DFT results

[MACE-MPA-0 (machine-learned potential)] YbPb (110) [P4/mmm, #123], 7.5 Å thick film: surface energy = 0.60 J/m2
[MACE-MPA-0 (machine-learned potential)] KNaCu2Te2 (11-20) [P-3m1, #164], 6.6 Å thick film: surface energy = 0.36 J/m2
[HISS] Cd3ZnS3Se (010) [Cm, #8], 10.2 Å thick film (remark: doubtful: it includes the strain energy of another functional's geometry): surface energy = 0.36 J/m2
[WC] LaCuIn3 (100) [I4mm, #107], 6.8 Å thick film (remark: doubtful: it includes the strain energy of another functional's geometry): surface energy = 1.05 J/m2